{"compound": "Al3As2P", "space_group": "P3m1", "method": "LDA", "electron band mass [mₑ]": 0.32}